Calculated properties

With DFT (PBEsol), we obtain for As substituting for Ge in LaPtGeSi in P21/m (1 in 8) a ΔE_sub of -0.35 eV.
With r2SCAN+rVV10, we obtain for Si substituting for Sn in L12 Pd3Sn in Pm-3m (1 in 8) a ΔE_sub of 0.70 eV.
Calculations on a P(N) center (next to 3 Ga and 3 In) in Ga1 In2 N6 Sc3 in P-3m1 (1 in 18) with DFT-LDA (remark: doubtful: it includes the strain energy of another functional's geometry) yield a ΔE_sub of 1.50 eV.
With SevenNet-0 (machine-learned potential), we obtain for O substituting for N (next to 4 Hf and 2 Zr) in HfZr3TiN5 in I4mm (1 in 25) a ΔE_sub of -1.27 eV.
With r2SCAN+D3(BJ)-ATM, we obtain for a Ti(Zr) center in B6 Hf1 Zr2 in P6/mmm (1 in 12) a ΔE_sub of 0.22 eV.
With MACE-MPA-0+D3(BJ) (machine-learned potential), we obtain for a Pb(Ag) center in Ag1 Al1 Hg2 Te4 in I-42m (1 in 4) a ΔE_sub of 0.76 eV.
Calculations on a Zn(Pt) center in Ga1 Ni1 Pt2 in P4/mmm (1 in 16) with MACE-MPA-0 (machine-learned potential) yield a ΔE_sub of 0.09 eV.
Calculations on Pt substituting for Ni in PdNiF6 in R-3 (1 in 4) with DFT-LDA (remark: doubtful: it includes the strain energy of another functional's geometry) yield a ΔE_sub of 2.00 eV.
With TM, we obtain for a S(O) center (site 4 of 4) in ordered CuIn0.5Ga0.5O2 in Imm2 (1 in 16) (remark: doubtful: it includes the strain energy of another functional's geometry) a ΔE_sub of 2.50 eV.
Calculations on a Zn(Cd) center in ordered Mg0.25Cd0.25Hg0.5Te in R3m (1 in 4) with MS1 (remark: doubtful: it includes the strain energy of another functional's geometry) yield a ΔE_sub of 0.13 eV.
Calculations on a Fe(Cr) center in Cr1 Ti1 in P63/mmc (1 in 18) with r2SCAN+rVV10 yield a ΔE_sub of -0.70 eV.
With DFT (PBEsol), we obtain for Sn substituting for Ge (site 1 of 2) in SrGe2 in R-3m (1 in 16) a ΔE_sub of -0.03 eV.
Calculations on Zn substituting for As in Ba2Au2SnAs in P-6m2 (1 in 4) with PET-OMAD-S (machine-learned potential) yield a ΔE_sub of 1.24 eV.
With HSE06 hybrid DFT, we obtain for Bi substituting for Te (next to 4 Hg) in CdHg4Se2Te3 in F222 (1 in 9) (remark: doubtful: it includes the strain energy of another functional's geometry) a ΔE_sub of 1.66 eV.
Calculations on a Ca(Cu) center in 2H β-CuCNS (1 in 8) with DFT (PBEsol) yield a ΔE_sub of -0.69 eV.
With rVV10, we obtain for an Y(Sc) center (site 2 of 2) in Bi1 Sb1 Sc2 Te6 in P1 (1 in 6) a ΔE_sub of -0.49 eV.
With r2SCAN+rVV10, we obtain for a Pb(Al) center (site 2 of 2) in ordered Ga0.6Al0.4P0.4As0.6 in Cm (1 in 6) a ΔE_sub of 2.57 eV.
With r2SCAN meta-GGA, we obtain for Ir substituting for Pt in YPt2B in P3212 (1 in 18) a ΔE_sub of 0.51 eV.
With PET-OMAD-S (machine-learned potential), we obtain for a Pb(Mg) center in Ba1 Cu2 Mg1 in R-3m (1 in 8) a ΔE_sub of -0.25 eV.
Calculations on a Ca(Pd) center in Pd1 Se2 in Pa-3 (1 in 8) with MACE-MPA-0 (machine-learned potential) yield a ΔE_sub of -2.21 eV.
Calculations on a P(O) center in Li3 Nb4 O12 Sr1 in Im-3 (1 in 24) with r2SCAN meta-GGA yield a ΔE_sub of 6.31 eV.
With HSE06 hybrid DFT, we obtain for a Ge(Al) center (next to 8 Al and 4 Zr) in Al5 Ti2 Zr1 in I4/mmm (1 in 25) (remark: doubtful: it includes the strain energy of another functional's geometry) a ΔE_sub of 0.12 eV.
With HSE06 hybrid DFT, we obtain for a Zn(Mg) center (next to 4 Pt and 4 Rh) in Mg3 Pt2 Rh1 in P-3m1 (1 in 24) a ΔE_sub of 0.34 eV.
With DFT (PBEsol), we obtain for Au substituting for Pd in Mg3Pd3In in R-3m (1 in 12) a ΔE_sub of 0.49 eV.
Calculations on Pt substituting for Pd (site 4 of 4) in Nb2Pd9In in P4/mmm (1 in 18) with r2SCAN meta-GGA yield a ΔE_sub of -0.30 eV.
Calculations on Bi substituting for S in Ag2CdSnS4 in I-42m (1 in 16) with PET-OMat-S (machine-learned potential) yield a ΔE_sub of 1.70 eV.
Calculations on As substituting for P (7-fold site) in Sc3P2 in Pnma (1 in 16) with r2SCAN+D3(BJ)-ATM+SOC (remark: doubtful: it includes the strain energy of another functional's geometry) yield a ΔE_sub of 0.34 eV.
With DFT (PBEsol), we obtain for a K(Ba) center in As1 Ba2 Pt8 in Cm (1 in 6) a ΔE_sub of 2.45 eV.
Calculations on a Rh(Si) center in beta-Si3N4 in P63/m (1 in 18) with MS-B86bl yield a ΔE_sub of 7.12 eV.
Calculations on a Re(Ta) center in Co2 Ta1 in Fd-3m (1 in 8) with PET-OMat-S (machine-learned potential) yield a ΔE_sub of 0.52 eV.
Calculations on a Mn(Cu) center in ordered CuAlS1.5Se0.5 in C2 (1 in 8) with MACE-MPA-0+D3(BJ) (machine-learned potential) yield a ΔE_sub of -0.04 eV.
Calculations on an As(Sc) center (8-fold site) in Sc5 Si3 in P63/mcm (1 in 20) with DFT (PBEsol) yield a ΔE_sub of 1.60 eV.